Computed values

Zr2PtZn [Fm-3m, cubic] by r2SCAN -> mean atomic volume 18.6 A^3/atom